Computed values

At the ωB97M-V//ωB97X-D3(BJ) level, the electron-impact fragmentation of ZrCl$_2$(OH) gas into the positive ion ZrCl$_2$⁺ and the negative ion OH⁻ (remark: not checked against measurements) shows a thermodynamic energy threshold E$_{thr}$ at 0 K of 11.20 eV.

According to r2SCAN-D4//ωB97X-D3(BJ), the gas-phase electron-impact dissociative ionization e + RuHCl3 → RuCl3⁺ + H + 2e (remark: not checked against measurements; a ground state's spin is unsure) has a thermodynamic energy threshold E$_{thr}$ at 0 K of 11.56 eV.